DFT results

compound & system & method & result \\
\hline
gaseous NiI2 & name: nickel diiodide & ωB97M-V//ωB97X-D3(BJ) & weight of Ni-centered 3d orbitals in the vertical-ionization hole orbital 66 %; weight of I-centered 5p orbitals in the vertical-ionization hole orbital 34 %; root-mean-square radius of the orbital emptied on vertical ionisation 1.7 Å \\
gaseous Ni(NH2) & name: amidonickel & ωB97M-V//ωB97X-D3(BJ) & weight of Ni-centered 3d orbitals in the vertical-ionization hole orbital 69 %; weight of Ni-centered 4s orbitals in the vertical-ionization hole orbital 29 %; root-mean-square radius of the orbital emptied on vertical ionisation 1.1 Å \\
gaseous Ni(CO)(N2) & name: carbonyl(dinitrogen)nickel & ωB97M-V//ωB97X-D3(BJ) & weight of Ni-centered 3d orbitals in the vertical-ionization hole orbital 71 %; weight of Ni-centered 4s orbitals in the vertical-ionization hole orbital 27 %; root-mean-square radius of the orbital emptied on vertical ionisation 1.1 Å \\
gaseous Ni(CO)3(NMe3) & name: tricarbonyl(trimethylamine)nickel & ωB97M-V//ωB97X-D3(BJ) & weight of Ni-centered 3d orbitals in the vertical-ionization hole orbital 71 %; weight of C-centered 2p orbitals in the vertical-ionization hole orbital 10 %; weight of O-centered 2p orbitals in the vertical-ionization hole orbital 6 %; weight of N-centered 2p orbitals in the vertical-ionization hole orbital 6 %; root-mean-square radius of the orbital emptied on vertical ionisation 1.4 Å \\
gaseous Ni(CO)3(PMe3) & name: tricarbonyl(trimethylphosphine)nickel & ωB97M-V//ωB97X-D3(BJ) & weight of Ni-centered 3d orbitals in the vertical-ionization hole orbital 58 %; weight of C-centered 2p orbitals in the vertical-ionization hole orbital 14 %; weight of P-centered 3p orbitals in the vertical-ionization hole orbital 10 %; weight of O-centered 2p orbitals in the vertical-ionization hole orbital 8 %; root-mean-square radius of the orbital emptied on vertical ionisation 1.6 Å \\